Calculated properties

We ran r²SCAN+rVV10 on the reaction O-[C5H15N2Si]* + MoO2Cl2 → O-MoOCl2(O[C5H15N2Si])* at a full inhibitor layer of tris(dimethylamino)(methyl)silane (bound by SiMe(NMe2)3 + H* → SiC5H15N2* + C2H7N; 1.8 per nm²) on amorphous Al2O3 with 7.2 OH per nm² (1.11 nm² cell) (remark: one patch of a glass that a learned potential made; other bonds change too; the slab has a lower form) and found that its TS Si···O distance, shorter reacting contact is 1.76 Å, its longer reacting Si-O distance at the transition state is 1.94 Å and its TS bond length of the reacting Mo–O pair is 2.01 Å.